First-principles data

a-InGaZnO₄ at a low density of 5.53 g/cm³, In atom (neighbours O at 2.05, 2.30, 2.33 and 2.35 Å; nearest metal In at 3.22 Å; 2.09 Å from the defect) with the most spin in its sphere at an O vacancy (charge +1; the missing O was bonded to 3 In; nearest metals In at 2.1 Å, In at 2.3 Å, In at 2.4 Å, Ga at 3.6 Å and Zn at 3.7 Å)
functional: LAK on r2SCAN geometries
remark: not checked against measurements; a learned potential made the glass; the isotropic part lacks core polarization; this form is never the stable one in HSE06
Fermi contact term for ¹¹⁵In: 5090 MHz
principal value of A(¹¹⁵In) with the smallest magnitude: 5023 MHz
intermediate-magnitude principal value of the ¹¹⁵In hyperfine tensor: 5028 MHz
¹¹⁵In hyperfine coupling tensor principal component (largest in magnitude): 5218 MHz